At the optB88-vdW//rev-vdW-DF2 level, AlH(CH3)2 adsorbed on Al/Sc-terminated Al3Sc(111) precovered with 8.6 Cl per nm² (1.16 nm² cell) (remark: the same calculation in rev-vdW-DF2 missed its lab check on clean surfaces) shows an E$_{ads}$ (negative if bound) of -1.37 eV. At the r2SCAN+rVV10 level, the reaction O-H* + Sb(NMe2)3 → O-Sb(NMe2)2* + HNMe2 (first ligand exchange) on hydroxylated monoclinic HfO2(-111), with 2.3 terminal OH and 2.3 bridging OH per nm² (1.31 nm² cell) shows a Bader charge of the reacting O atom at the transition state of -1.32 e, a Bader charge of the reacting H atom at the transition state of 0.57 e, a Bader charge of the reacting Sb atom at the transition state of 1.65 e and a Bader charge of the reacting N atom at the transition state of -1.20 e. At the r2SCAN molecular dynamics level, one impact of a neutral 35 eV Ar atom on bare Mo(110) (incident along the normal, aimed at a point 0.1 Å from the middle of the widest gap between the top atoms, on a line that passes 1.56 Å from Mo at the top and 1.72 Å from Mo at the top, slab at 0 K, depths below the host's highest atom, negative above it) (remark: one trajectory, not a mean) shows a distance from the impinging particle to its closest neighbor after 1 fs of simulation time of 4.22 angstrom, a distance from the impinging particle to its closest neighbor after 6 fs of simulation time of 3.62 angstrom, a distance from the impinging particle to its closest neighbor after 11 fs of simulation time of 3.05 angstrom, a distance from the impinging particle to its closest neighbor after 16.1 fs of simulation time of 2.51 angstrom, a distance from the impinging particle to its closest neighbor after 21.3 fs of simulation time of 2.05 angstrom and a distance from the impinging particle to its closest neighbor after 27.1 fs of simulation time of 1.76 angstrom. At the r2SCAN+rVV10 on rev-vdW-DF2 geometries level, an ordered monolayer of the amine C4H11N (R-NH2 → RNH2*, R = butyl) on uncoated rutile-phase SnO$_{2}$(110) (molecules packed at 4.66 per nm², 2 to a cell) (remark: this kind of calculation missed its lab check; sensitive to the slab's thickness; such changes were mostly too negative; not every molecule is bonded to the surface) shows a surface-dipole contribution to the work function change on coating (vacuum-level step, no band bending) of -2.21 eV. According to r2SCAN+rVV10, a short-circuited metal-insulator-metal stack (metal: W(110), insulator: wurtzite AlN(0001)) (8 cation planes thick, bcc W strained to fit the film, abrupt single-domain model, polarized from bottom to top, with one N vacancy in the layer of cation plane 4 from the bottom, one per 42 Å², neutral cell, planes counted from the interface that the polarization points away from) (remark: not checked against measurements) has a local cation–anion polar displacement normal to the interface at cation plane 8 of 0.67 angstrom. According to hybrid DFT (HSE06), C on O's site next to Mg on Si's site in α-quartz SiO2 (P3221) (in its lowest form at each charge) (remark: depends on the cell's size; the supercell may bias an open shell's anisotropy; not checked against measurements) has a change in defect formation energy at -1.5% volumetric strain under hydrostatic deformation, charge state +1, Fermi level at the VBM of -124 meV, a change in defect formation energy at +1.5% volumetric strain under hydrostatic deformation, charge state +1, Fermi level at the VBM of 144 meV, a formation energy at -2% (001) biaxial strain relative to the unstrained crystal, charge state +1, Fermi level at the valence band maximum of -233 meV, a formation energy at +2% (001) biaxial strain relative to the unstrained crystal, charge state +1, Fermi level at the valence band maximum of 376 meV, a formation energy at -1% strain under [100] uniaxial stress relative to the unstrained crystal, charge state +1, energetically most favourable orientation, Fermi level at the valence band maximum of -155 meV and a formation energy at +1% strain under [100] uniaxial stress relative to the unstrained crystal, charge state +1, energetically most favourable orientation, Fermi level at the valence band maximum of 15 meV. At the RPBE//r2SCAN+rVV10 level, the ligand transfer F* + Zn(CH3)2 → CH3* + ZnF(CH3), which hands CH3 to the added Al atom (originally bonded to 5 F) on defective α-AlF$_{3}$(01$\bar{1}$2) surface with one AlF$_{3}$ added as an ad-unit (periodic surface cell, 1.92 nm² in area) (remark: not checked against measurements) shows a relative energy of the most stable bound configuration found, referenced to the separated reactants of -0.72 eV and an E(separated products) − E(most strongly bound state found) of 1.30 eV. At the DFT (r2SCAN) level, an O atom (bonded to 4 Zn; 3.17 Å from the defect) at interstitial H (charge -1; as a hydroxyl; nearest metals Zn at 2.2 Å, Zn at 2.4 Å, Ga at 2.4 Å, Zn at 2.7 Å and Zn at 2.8 Å) in amorphous indium gallium zinc oxide with an atomic ratio of In:Ga:Zn = 1:3:6 (remark: not checked against measurements; a learned potential made the glass; metals trap two of the electrons, and in HSE06 such forms are almost never as stable as charge +1; includes a lasting rearrangement of the glass; without the cell's charged background, about 0.2 eV higher per unit of positive charge; with the core hole its sign may differ) shows an O 1s XPS binding energy shift (initial-state approximation) referenced to the mean of all O sites in the defect-free film of -0.06 eV and an O 1s BE shift (initial state only, same atom, defective minus pristine) of -0.12 eV. According to r2SCAN+rVV10, the reaction O-H* + O-TiF3* → (O)2TiF2* + HF (later ligand exchange; following O-H* + TiF4 → O-TiF3* + HF; the grafted Ti is bonded to one O and one OH of the surface) on hydroxylated anatase TiO$_{2}$(001) with 4.7×10¹⁴ cm⁻² terminal OH groups (slab model with a 1.28 nm² lateral cell) has a Bader charge of the reacting O atom at the transition state of -1.19 e, a Bader charge of the reacting H atom at the transition state of 0.68 e, a Bader charge of the reacting Ti atom at the transition state of 2.40 e and a Bader charge of the reacting F atom at the transition state of -0.72 e. According to PW6B95-D3(BJ)//ωB97X-D3(BJ), the reaction RuCl4(g) + SiHCl3(g) → Ru(SiCl3)Cl3(g) + HCl(g) (remark: not checked against measurements; a ground state's spin is unsure) has a ΔH‡(298 K) relative to separated reactants on the singlet surface of 94.3 kJ mol⁻¹. At the PBE0-D3(BJ)//ωB97X-D3(BJ) level, the gas-phase reaction SiH(CH$_{3}$)$_{3}$ + PH$_{3}$ → CH$_{3}$Si(CH$_{3}$)$_{2}$PH$_{2}$ + H$_{2}$ shows a ΔH$_{rxn}$ at 298 K of -16.4 kJ mol⁻¹. At the r2SCAN+rVV10//rev-vdW-DF2 level, Ni(EtCp)2 adsorbed on Al/Ni-terminated NiAl(110) precovered with 4.9 C2H5 per nm² (slab area 1.64 × 10⁻¹⁴ cm² per cell) (remark: the same calculation in rev-vdW-DF2 missed its lab check on clean surfaces) shows an E$_{ads}$ (negative if bound) of -0.79 eV and an adsorption energy relative to that on the clean surface (positive = destabilized) of 0.23 eV. According to LAK on r2SCAN geometries, an In atom (neighbours O at 2.08, 2.11, 2.14 and 2.33 Å; H at 1.81 Å; nearest metal In at 3.28 Å; 1.81 Å from the defect) at an O vacancy holding two H (charge 0; as two H on metals; the missing O was bonded to 4 In; nearest metals In at 2.0 Å, In at 2.2 Å, In at 2.3 Å, In at 2.4 Å and In at 3.3 Å) in amorphous In2O3 (remark: such values missed their lab check, which had only other elements; a learned potential made the glass) has a C_Q (e²qQ/h) of ¹¹⁵In of -268 MHz and an asymmetry parameter η of the electric field gradient tensor of 0.23. At the DFT (r2SCAN) level, an O atom (bonded to 2 Ga and 1 Zn; 3.43 Å from the defect) at an O vacancy with one H 2.4 Å away (charge -1; as H on metal; the missing O was bonded to 2 Ga and 1 Zn; the metals nearest to the vacant site are Ga at 1.5 Å, Zn at 1.7 Å, Ga at 2.1 Å, Ga at 2.6 Å and Ga at 2.9 Å) in a-Ga-Zn-O (cation ratio Ga:Zn = 5:1) (remark: such values missed their lab check; a learned potential made the glass; metals trap two of the electrons) shows a C_Q(¹⁷O) of -5.26 MHz and an asymmetry parameter η of the electric field gradient tensor of 0.79. At the DFT-PBEsol level, Y_Ta at the 1/2⟨111⟩ edge dislocation in Ta (Im$\bar{3}$m) (Burgers vector b = 1/2⟨111⟩, ξ = ⟨112⟩, glide on (110), linear defect density of 1 per 8.0 Å) shows a distance between Y and its closest neighboring atom at the core of 2.94 angstrom, a net charge of Y at the dislocation core from Löwdin population analysis of -0.18 e, a distance of the lowest-energy site from the dislocation core centre of 1.8 angstrom and a percentage excess in Voronoi volume at its preferred site in the pristine core of 11.4 %. At the hybrid DFT (HSE06) level, O-site F neighboring O-site Cl in m-ZrO$_{2}$ (charge -1, spin 1/2, on the O site with 3 Zr at a mean 2.09 Å and the O site with 3 Zr at a mean 2.09 Å, about C1 symmetry, nucleus: Cl with 4 Zr at 2.41 to 3.04 Å, 1 F at 2.64 Å and 3 O at 2.64 to 2.76 Å, part of the defect, 2.49 Å from the atom with the most spin) (remark: this charge is never the stable one; the isotropic part lacks core polarization; in a test radical the isotropic part was over 25% off the all-electron value) shows a ³⁵Cl isotropic hyperfine coupling constant of -0.77 MHz and an anisotropic ³⁵Cl hyperfine parameter b (A∥ = a + 2b) of 0.53 MHz. According to HISS, a Ge dangling bond (backed by two Si and one Ge) with added SH near the interface of SiO2 on relaxed Si0.25Ge0.75(001) (1.4 Å into the Si0.25Ge0.75 from interface 1) (remark: one site in one model; the site was built around H, so may be tight; a lower structure may be missing; its depth differs with its charge; not checked against measurements) has a passivation reaction energy (negative if exothermic) exchanging atoms with orthorhombic S8 and H2 molecules (Fermi level at mid-gap of Si0.25Ge0.75) of -0.82 eV and a H$_{2}$S-based passivation reaction energy with 1/2 H$_{2}$ by-product (negative if exothermic), Fermi energy at mid-gap of Si$_{0.25}$Ge$_{0.75}$ of -0.32 eV. According to DD-RSH-CAM, Se-site I in 2H-MoSe$_{2}$ (remark: not converged with the cell's size; a charge may not be stable; this method missed its lab check) has an ε(1−/0) − E$_{v}$ of 1.30 eV and an E$_{c}$ − ε(1−/0) of 0.08 eV. According to RPBE + transition-state theory with a kT/h prefactor, an O vacancy near the interface of nitrided SiO2 on the polar faces of 4H-SiC (2.1 Å into the amorphous SiO2 from interface 1, the Si face, (0001), of 4H-SiC against nitrided SiO2, total charge 0, reaction: Si-Si + H2O → Si-OH + H-Si) (remark: one path at one site in one model; not checked against measurements) has a log10 of the zero-point-energy-corrected forward reaction frequency in Hz (s⁻¹) at 125 °C of 4.1, a log10 of the zero-point-energy-corrected forward reaction frequency in Hz (s⁻¹) at 400 °C of 7.9, a log10 of the reverse-reaction rate per second with zero-point vibrational energy correction, 125 °C of -15.6 and a log10 of the reverse-reaction rate per second with zero-point vibrational energy correction, 400 °C of -3.7. According to DFT (r2SCAN), cleavage fracture on a (0001) plane decorated with Mn_Ru substitutional defects in Ru (P6$_{3}$/mmc) (manganese sheet concentration 3.95/nm², equivalent to 1 in every 4 primitive planar cells, neutral supercell, split at an interlayer distance of 2.13 Å) (remark: r2SCAN probably overstates the clean faces' magnetism) has a maximum local magnetic moment at a rigid opening of 0.25 Å of 3.34 μB, a maximum local magnetic moment at a rigid opening of 0.45 Å of 3.46 μB, a maximum local magnetic moment at a rigid opening of 0.56 Å of 3.50 μB, a maximum local magnetic moment at a rigid opening of 0.65 Å of 3.53 μB, a maximum local magnetic moment at a rigid opening of 0.9 Å of 3.58 μB and a maximum local magnetic moment at a rigid opening of 1.4 Å of 3.64 μB. According to TASK on r2SCAN geometries, Cl_O-doped cubic SrTiO$_{3}$ (Pm-3m) at 4.17% O-site occupancy (2.1×10^21 cm^-3) (neutral dopants on a regular lattice, r2SCAN cell of the dopant-free crystal, SOC off) (remark: not checked against measurements; forms that distort the whole host were lower) has a n/N$_{D}$ of 1. At the r2SCAN+rVV10 on rescaled rev-vdW-DF2 geometries level, the Zn_Ru defect 4.2 Å beneath the Al/Ru-terminated (110) surface of RuAl (remark: the same calculation in rev-vdW-DF2 missed its lab check on pure metals; the slab may have a lower magnetic state) shows an E$_{f}$(Zn_Ru) with respect to solid Zn and Ru of 0.47 eV. At the transition-state theory on HSE06-D3(BJ)//r2SCAN+rVV10 with a CCSD(T) cluster correction level, the etch step (*Si)3Si(CH3) + H2O(g) → (*Si)2Si(CH3)(OH) + *SiH (H2O breaking the Si-Si back bond) on H/Si(111) at a coverage of one H on every top-layer Si atom (simulation box with 1.15 nm² in-plane area) (remark: r2SCAN+rVV10 missed its lab check on barriers) shows a log10 of the forward rate per vacant site (s⁻¹) from the gas at a reactant partial pressure of 1 Torr and 25 °C of -34.9, a log10 of the forward rate per vacant site (s⁻¹) from the gas at a reactant partial pressure of 1 Torr and 250 °C of -19.1, a log10 of the forward rate per vacant site (s⁻¹) from the gas at a reactant partial pressure of 1 Torr and 600 °C of -10.6 and a base-10 logarithm of the first-order rate constant in s⁻¹ for reaction of the adsorbed reactant at 25 °C of -28.8. According to RPBE ΔSCF on r2SCAN+rVV10 geometries, a W atom (in F4W; bonded to 4 F, and to Co of the surface) of the adsorbed product of the step WF5* → WF4* + F* (earlier: WF6 dissociates at its bond to F) on uncovered (0001) face of cobalt (1.19 nm⁻² coverage) (remark: its lab check passed, but had no case like this; its calibration, in a metal, may not carry over; the product may have lower forms; less sure for a transition metal in a compound) has a W 4f7/2 binding energy (referenced to the Fermi level, calibrated to one measured line) of 33.53 eV.